{"compound": "BaNbO2N", "space_group": "P4/mmm, #123", "method": "r2SCAN", "formation energy per atom [eV per atom]": -2.46}